[HISS + transition-state theory with a kT/h prefactor] near-interface regular Si–O bond, a-Hf0.5Zr0.5O2 on a-SiO2, 1.5 Å into the amorphous SiO2 from interface 1, total charge 0, reaction: Si-O + H2 → Si-H + H-O (remark: one path at one site in one model; not checked against measurements): log10 of the zero-point-corrected forward rate per second (at 125 °C) = 2.1, log10 of the zero-point-corrected forward rate per second (at 400 °C) = 6.7, log10 of the zero-point-corrected reverse rate per second (at 125 °C) = -0.2, log10 of the zero-point-corrected reverse rate per second (at 400 °C) = 5.4
[HSE06 + transition-state theory with a kT/h prefactor] oxygen vacancy near the a-SiO2/β-Ga2O3(-201) interface, 1.5 Å into the amorphous SiO2 from interface 1, total charge +1, reaction: among the atoms of Si-H-Si, a step that breaks Ga-O, O-Si and Si-H and forms Ga-O, Ga-O and O-H (remark: one path at one site in one model; a more direct path may be much lower; may include a change elsewhere in the stack; not checked against measurements): log10 of the zero-point-corrected forward rate per second (at 125 °C) = -24.3, log10 of the zero-point-corrected forward rate per second (at 400 °C) = -8.9, log10 of the zero-point-corrected reverse rate per second (at 125 °C) = -5.6, log10 of the zero-point-corrected reverse rate per second (at 400 °C) = 2.2
[HSE06+D3(BJ) + transition-state theory with a kT/h prefactor] ordinary O atom close to the interface between amorphous Al2O3 and the underlying SnO(001), 3.8 Å into the amorphous Al2O3 from interface 2, total charge +1, reaction: O-H → H on another O, sought towards the channel's middle (remark: one path at one site in one model; an end point may not be fully relaxed; not checked against measurements): log10 of the zero-point-corrected forward rate per second (at 125 °C) = 2.7, log10 of the zero-point-corrected forward rate per second (at 400 °C) = 7.1
[HSE06 + transition-state theory with a kT/h prefactor] a regular O atom near the interface of SiO2 on Si0.75Ge0.25(001) strained to Si, 0.3 Å into the Si0.75Ge0.25 from interface 1, total charge +1, reaction: H in a bond of the channel → H on the interface's O (remark: one path at one site in one model; more than one step, with one saddle converged; not checked against measurements): log10 of the zero-point-corrected forward rate per second (at 125 °C) = -7.2, log10 of the zero-point-corrected forward rate per second (at 400 °C) = 1.3, log10 of the zero-point-corrected reverse rate per second (at 125 °C) = -4.0, log10 of the zero-point-corrected reverse rate per second (at 400 °C) = 3.2
[r²SCAN + transition-state theory with a kT/h prefactor] a regular Si-O bond near the interface of SiO2 on Si0.5Ge0.5(001) strained to Si, 0.6 Å into the Si0.5Ge0.5 from interface 1, total charge 0, reaction: Si-O + H2O → Si-OH + H-O (remark: one path at one site in one model; not checked against measurements): log10 of the zero-point-corrected forward rate per second (at 125 °C) = -5.8, log10 of the zero-point-corrected forward rate per second (at 400 °C) = 2.1, log10 of the zero-point-corrected reverse rate per second (at 125 °C) = 7.6, log10 of the zero-point-corrected reverse rate per second (at 400 °C) = 10.0
[HSE06 + transition-state theory with a kT/h prefactor] regular O atom near the interface of nitrided SiO2 on the polar faces of 4H-SiC, 1.5 Å into the amorphous SiO2 from interface 2, the C face, (000-1), of 4H-SiC against nitrided SiO2, total charge +1, reaction: H in a bond of the channel → H on the interface's O (remark: one path at one site in one model; not checked against measurements): log10 of the zero-point-corrected forward rate per second (at 125 °C) = 8.0, log10 of the zero-point-corrected forward rate per second (at 400 °C) = 10.2, log10 of the zero-point-corrected reverse rate per second (at 125 °C) = -6.1, log10 of the zero-point-corrected reverse rate per second (at 400 °C) = 1.9
[RPBE + transition-state theory with a kT/h prefactor] an O vacancy near the interface of orthorhombic HfO2(100) on amorphous SiO2, 5.0 Å into the amorphous SiO2 from interface 1, total charge 0, reaction: Si-Si + H2 → Si-H + H-Si (remark: one path at one site in one model; may include a change elsewhere in the stack; not checked against measurements): log10 of the zero-point-corrected forward rate per second (at 125 °C) = -15.0, log10 of the zero-point-corrected forward rate per second (at 400 °C) = -3.4, log10 of the zero-point-corrected reverse rate per second (at 125 °C) = -20.9, log10 of the zero-point-corrected reverse rate per second (at 400 °C) = -6.8
[r²SCAN + transition-state theory with a kT/h prefactor] SiO2 on Si(001), Si dangling bond (backed by three Si, a centre of the Pb family) near the interface, 0.9 Å into the Si from interface 1, total charge 0, reaction: Si• + H2 → Si-H + H (remark: one path at one site in one model; the released atom ends up bonded, not free; the same calculation in HSE06 missed its lab check): log10 of the zero-point-corrected forward rate per second (at 125 °C) = 8.2, log10 of the zero-point-corrected forward rate per second (at 400 °C) = 10.4
[RPBE + transition-state theory with a kT/h prefactor] a Si dangling bond (backed by two Si and one O) near the interface of Al2O3 on Si(001), 0.6 Å into the Si from interface 2, the lower (001) face of Si against Al2O3, total charge 0, reaction: Si-F + H2O → Si-OH + HF (remark: one path at one site in one model; an end point may not be fully relaxed; not checked against measurements): log10 of the zero-point-corrected forward rate per second (at 125 °C) = -9.7, log10 of the zero-point-corrected forward rate per second (at 400 °C) = -0.3
[r²SCAN + transition-state theory with a kT/h prefactor] near-interface Ga dangling bond with three N back-bonds at SiO2 on both polar faces of GaN, 0.7 Å into the GaN from interface 1, the Ga face, (0001), of GaN against SiO2, total charge 0, reaction: among the atoms of Ga-F + H2O, a step that breaks Ga-O, Ga-F and O-H and forms Ga-O, Ga-O and F-H (remark: one path at one site in one model; a more direct path may be much lower; an end point may not be fully relaxed; may include a change elsewhere in the stack; not checked against measurements): log10 of the zero-point-corrected forward rate per second (at 125 °C) = -4.3, log10 of the zero-point-corrected forward rate per second (at 400 °C) = 3.0
[LC-ωPBE + transition-state theory with a kT/h prefactor] near-interface Ge dangling bond backed by three O, GeO2 on Ge(001), 3.7 Å into the amorphous GeO2 from interface 2, total charge 0, reaction: Ge• + H2O → Ge-OH + H (remark: one path at one site in one model; the released atom ends up bonded, not free; the reactants have a lower arrangement; not checked against measurements): log10 of the zero-point-corrected forward rate per second (at 125 °C) = -6.1, log10 of the zero-point-corrected forward rate per second (at 400 °C) = 1.9
[r²SCAN + transition-state theory with a kT/h prefactor] a regular Hf-O bond near the interface of HfO2 on In-terminated InP(001), 3.0 Å into the amorphous HfO2 from interface 1, the upper cation-terminated (001) face of InP against HfO2, total charge 0, reaction: Hf-O + H2 → Hf-H + H-O (remark: one path at one site in one model; the bonds that change differ from those named; not checked against measurements): log10 of the zero-point-corrected forward rate per second (at 125 °C) = 6.8, log10 of the zero-point-corrected forward rate per second (at 400 °C) = 9.5, log10 of the zero-point-corrected reverse rate per second (at 125 °C) = 8.8, log10 of the zero-point-corrected reverse rate per second (at 400 °C) = 10.7
[RPBE + transition-state theory with a kT/h prefactor] near-interface regular Al–O bond, a-Al2O3 on a-SiO2, 0.1 Å into the amorphous Al2O3 from interface 2, total charge 0, reaction: Al-O + H2 → Al-H + H-O (remark: one path at one site in one model; the bonds that change differ from those named; more than one step, with one saddle converged; not checked against measurements): log10 of the zero-point-corrected forward rate per second (at 125 °C) = -8.0, log10 of the zero-point-corrected forward rate per second (at 400 °C) = 0.8, log10 of the zero-point-corrected reverse rate per second (at 125 °C) = 1.1, log10 of the zero-point-corrected reverse rate per second (at 400 °C) = 6.1
[HISS + transition-state theory with a kT/h prefactor] terminal O atom attached to only one Hf near the a-HfO2/monolayer MoS2 heterointerface, 1.4 Å into the amorphous HfO2 from interface 1, total charge 0, reaction: O-H + H′2 → O-H′ + HH′ (remark: one path at one site in one model; more than one step, with one saddle converged; not checked against measurements): log10 of the zero-point-corrected forward rate per second (at 125 °C) = -2.4, log10 of the zero-point-corrected forward rate per second (at 400 °C) = 4.1, log10 of the zero-point-corrected reverse rate per second (at 125 °C) = -2.4, log10 of the zero-point-corrected reverse rate per second (at 400 °C) = 4.1
[r²SCAN+rVV10 + transition-state theory with a kT/h prefactor] an N dangling bond (backed by two Ga and one Al) near the interface of Si3N4 on the polar faces of Al0.25Ga0.75N, 0.8 Å into the Al0.25Ga0.75N from interface 2, the N face, (000-1), of Al0.25Ga0.75N against Si3N4, total charge 0, reaction: N-H + H′2 → N-H′ + HH′ (remark: one path at one site in one model; more than one step, with one saddle converged; not checked against measurements): log10 of the zero-point-corrected forward rate per second (at 125 °C) = -7.2, log10 of the zero-point-corrected forward rate per second (at 400 °C) = 1.2, log10 of the zero-point-corrected reverse rate per second (at 125 °C) = -7.2, log10 of the zero-point-corrected reverse rate per second (at 400 °C) = 1.2
[r²SCAN + transition-state theory with a kT/h prefactor] O vacancy near the a-Al2O3/ZnO(11-20) interface, 0.5 Å into the ZnO from interface 1, total charge +2, reaction: H in the O vacancy + H on a nearby anion → the vacancy + H2 (remark: one path at one site in one model; the reactants have a lower arrangement; not checked against measurements): log10 of the zero-point-corrected forward rate per second (at 125 °C) = 2.9, log10 of the zero-point-corrected forward rate per second (at 400 °C) = 7.2
[LC-ωPBE + transition-state theory with a kT/h prefactor] Ge dangling bond with two Ge and one Si back-bond near the SiO2/Si0.25Ge0.75(001) interface, the Si0.25Ge0.75 relaxed, 0.5 Å into the Si0.25Ge0.75 from interface 2, total charge 0, reaction: Ge• + HCl → Ge-Cl + H (remark: one path at one site in one model; a route with other bond changes is lower; not checked against measurements): log10 of the zero-point-corrected forward rate per second (at 125 °C) = -2.5, log10 of the zero-point-corrected forward rate per second (at 400 °C) = 4.0, log10 of the zero-point-corrected reverse rate per second (at 125 °C) = 9.5, log10 of the zero-point-corrected reverse rate per second (at 400 °C) = 11.1